{"compound": "Sr2GdCu2NbO8", "space_group": "I4/mcm", "method": "r2SCAN and HSE06", "remark": "has imaginary modes", "electronic permittivity": 4.78, "refractive index": 2.19, "birefringence": 0.158, "reflectance below the gap": 0.138, "electronic polarisability [Å³ per formula unit]": 23.1, "highest polar longitudinal frequency [cm-1]": 754}
{"compound": "Bi2GeO5", "space_group": "C2/c", "system": "electrons", "method": "r2SCAN with spin–orbit coupling", "Seebeck coefficient at 600 K (doping 1e+18 per cm³) [μV/K]": -641, "Seebeck coefficient at 600 K (doping 1e+19 per cm³) [μV/K]": -443, "Seebeck coefficient at 600 K (doping 1e+20 per cm³) [μV/K]": -248, "Seebeck coefficient at 600 K (doping 1e+21 per cm³) [μV/K]": -68}
{"compound": "BaPdSe2", "space_group": "Cmcm", "method": "r2SCAN+rVV10", "vibrational free energy (50 K) [meV/atom]": 21, "vibrational free energy (100 K) [meV/atom]": 15, "vibrational free energy (200 K) [meV/atom]": -12, "vibrational free energy (298 K) [meV/atom]": -51, "vibrational free energy (600 K) [meV/atom]": -213, "vibrational free energy (1000 K) [meV/atom]": -487}
{"compound": "KErO2", "space_group": "R-3m", "system": "at 600 K", "method": "r²SCAN", "lattice thermal conductivity within one 100 nm grain (a) [W/(m K)]": 4.7, "lattice thermal conductivity within one 100 nm grain (b) [W/(m K)]": 4.7, "lattice thermal conductivity within one 100 nm grain (c) [W/(m K)]": 1.5}
{"compound": "SnV4O12", "space_group": "C2", "method": "r²SCAN", "highest polar longitudinal frequency [cm-1]": 1075}
{"compound": "Tl2SnAs2S6", "space_group": "P-3", "system": "at 300 K", "method": "r2SCAN+rVV10", "lattice thermal conductivity within one 100 nm grain (a) [W/(m K)]": 0.78, "lattice thermal conductivity within one 100 nm grain (b) [W/(m K)]": 0.78, "lattice thermal conductivity within one 100 nm grain (c) [W/(m K)]": 0.29}
{"compound": "CsBa2SnS4Cl", "space_group": "I4/mcm", "system": "at 300 K", "method": "r2SCAN+rVV10", "median free path (heat carriers) [nm]": 19, "median speed (heat carriers) [km/s]": 2.0, "median lifetime (heat carriers) [ps]": 8.9}
{"compound": "Sc4SbTe3", "space_group": "I4/mmm", "method": "PBEsol with spin–orbit coupling", "superconducting temperature at other mu star (0.10) [K]": 1.5, "superconducting temperature at other mu star (0.16) [K]": 0.45}